Computed values

[G0W0@r2SCAN, with spin-orbit coupling where it matters, at 300 K] Tl2Si2O5 in Fm-3m, #225: m*_DOS (holes, G0W0) = 6.00 mₑ